DFT results

crystal & symmetry & method & result \\
\hline
CoPdGe2 & Pmc21 & r2SCAN meta-GGA & atomic volume 15 Å^3/atom \\
B2TeSe2 & Cmcm & HSE06 hybrid DFT & calculated energy band gap 1.5 eV \\
Cr4Mn3As3 & I4/mmm & DFT (PBE) & formation energy per atom 0.0 eV/atom \\
Li2GeN2 & P-3m1 & HSE06 hybrid DFT & atomic volume 8 Å^3/atom \\